According to r2SCAN+rVV10 shifted to the HSE06 gap, YCeNa₂Te₄ (P2/m) has a static index of refraction (electronic only) of 2.46, a clamped-ion dielectric permittivity ε(∞) of 6.06, a n at 589 nm of 2.66, a Δn (long-wavelength limit) of 0.136, a double refraction for 589 nm light of 0.204 and a photon energy at which the direct absorption coefficient reaches 1 μm⁻¹ of 2.99 eV.
According to r2SCAN, ZnNi₁₄V (P4/mmm) has a ρλ figure of merit along the worst transport axis of 13.4 ×10⁻¹⁶ Ω m² and a current spin polarization of 31 %.
According to r2SCAN+rVV10, InBiBr₆ (C2) has an effective mass of electrons in the layer plane of 1.2 m_e, an electron effective mass for density of states calculations of 2.1 m_e, an effective density of states at the conduction band edge at 300 K of 7.9e+19 cm⁻³, an energy separation between the two lowest conduction bands of 0.63 eV, an effective mass of a hole (m*_h) of 1.9 m_e and an in-plane effective mass of holes of 1.9 m_e.
At the r2SCAN level, Zn₄Ca₂Ba (Immm) shows a reflectivity at 450 nm of 62 %, a reflectivity at 550 nm of 69 %, a reflectivity at 633 nm of 72 % and a reflectivity at 650 nm of 72 %.
According to r2SCAN, ordered K₀.₅Na₁.₅AgP (Pm) has a nearest-neighbour bond length d(Ag–P) of 2.44 Å, a nearest-neighbour bond length d(Na–P) of 2.95 Å, a distance between nearest sodium atoms of 3.11 Å and a nearest-neighbour bond length d(K–P) of 3.14 Å.
At the r2SCAN+rVV10 level, Sn₃MgCl₈ (C222) shows an average volume per atom of 29.8 A^3/atom.
At the HSE06 level, InPtCoHf (F4̄3m) shows a calculated energy gap of 0.00 eV.
According to r2SCAN+rVV10, C₁₈H₈N₅S₂ (P2₁/m) has a reflectivity at 450 nm of 13 %, a reflectivity at 550 nm of 36 %, a reflectivity at 633 nm of 21 % and a reflectivity at 650 nm of 19 %.
According to r2SCAN, TaCuBa₂O₆ (Fm3̄m) has an electron band mass of 2.60 m_e.
According to r2SCAN, Ga₉Ni₄Ti₁₁ (Cmmm) has an average Bader charge of Ti of 1.15 e, an average Bader charge of Ni of -1.28 e and an average Bader charge of Ga of -0.84 e.
At the HSE06 level, BaPbSn (P3m1) shows a calculated energy gap of 0.19 eV.
At the r2SCAN level, BaAuGa2Ge (I-4m2) shows a distance between nearest gallium atoms of 2.65 Å, a nearest-neighbour bond length d(Au–Ga) of 2.67 Å, a nearest-neighbour bond length d(Ga–Ge) of 2.67 Å and a nearest-neighbour bond length d(Ba–Ga) of 3.53 Å.
At the r2SCAN level, AlLaCa₂O (P4/mmm) shows a Drude plasma frequency of 1.18 eV, an rms Fermi velocity ⟨v_F²⟩^(1/2) of 2.80 ×10⁵ m/s, an electrical resistivity times electron MFP of 118 ×10⁻¹⁶ Ω m², a smallest principal plasma frequency of 0.55 eV, an ω_p,max of 1.39 eV and a figure of merit ρλ along the optimal transport axis of 92.3 ×10⁻¹⁶ Ω m².
According to r2SCAN, Sn₂CoTi₆ (P6̄2m) has a rigidity modulus of 63.9 GPa, an E of 163 GPa, a Poisson coefficient of 0.27, a D_calc of 6.15 g/cm^3, a bulk modulus −V(∂P/∂V) of 118 GPa and an A_U of 0.15.
According to HSE06, AuSb₂O₆ (P4₂/mnm) has a calculated energy gap of 0.07 eV.
At the r2SCAN shifted to the HSE06 gap level, magnesium pyrovanadate (C2/m) shows a photon energy at which the direct absorption coefficient reaches 1 μm⁻¹ of 4.18 eV, a calculated offset of the absorption onset above the band gap of 0.19 eV, a photon energy at which the direct absorption coefficient reaches 10 μm⁻¹ of 4.23 eV, an optical absorption coefficient for vertical transitions at a wavelength of 589 nm of 0.00 per μm and a maximum theoretical PV efficiency for a 0.5-micrometer-thick absorber (direct absorption only) of 0.0 %.
At the r2SCAN level, Ca3Ag4Si2 (C2/m) shows a reflectivity at 450 nm of 56 %, a reflectivity at 550 nm of 62 %, a reflectivity at 633 nm of 58 % and a reflectivity at 650 nm of 57 %.
According to r2SCAN, Co₂Sc₆Si (Immm) has a number of electrons in occupied 3d states per Sc atom of 1.9, a band center ε_3d − E_F of occupied Sc states of -1.54 eV, a number of electrons in occupied 3d states per Co atom of 8.0, a band center ε_3d − E_F of occupied Co states of -1.80 eV, a number of electrons in occupied 3p states per Si atom of 3.4 and a band center ε_3p − E_F of occupied Si states of -2.63 eV.
At the r2SCAN level, Sn₂Mg₃La (C2/m) shows a bulk modulus of 50 GPa.
At the r2SCAN+U level, BaCo₂P₂O₈ (P3̄) shows a VB1–VB2 splitting in the spin channel of the VBM of 0.00 eV.
According to r2SCAN+rVV10, Ba2CaSnSe4 (P2/m) has a number of electrons in occupied 5p states per Ba atom of 6.0, an occupied Ba 5p band center relative to the valence band maximum of -12.80 eV, a number of electrons in occupied 5s states per Sn atom of 1.9, an occupied Sn 5s band center relative to the valence band maximum of -5.26 eV, a number of electrons in occupied 5p states per Sn atom of 1.7 and a number of electrons in occupied 4p states per Se atom of 5.2.
According to r2SCAN+U, MnOsSb2O6 (P21/c) has a depth of the other spin channel's band edge below the valence band maximum of 0.41 eV and a spin splitting between the conduction band edges of 1.39 eV.
According to HSE06, LiNaSbCl₆ (P3̄1c) has a maximum absolute local magnetic moment on Sb (atomic-sphere integration) of 0.19 μB and a maximum absolute local magnetic moment on Cl (atomic-sphere integration) of 0.11 μB.
According to r2SCAN, RbPuRuO6 (Imma) has a μ_0M of 0.16 T.